DFT results

DFT-r2SCAN run on InPt5Si (P4/mmm, no. 123) finished: 5d orbital population per Pt atom (occupied states) = 9.0, occupied Pt 5d band centre relative to E_F = -3.19 eV, 5s orbital population per In atom (occupied states) = 1.1, occupied In 5s band centre relative to E_F = -6.66 eV, 5p orbital population per In atom (occupied states) = 2.1, occupied In 5p band centre relative to E_F = -4.47 eV
r2SCAN+rVV10 run on AuGeBi (C2, no. 5) finished: density of states at the Fermi energy including spin-orbit interaction = 0.14 per eV per atom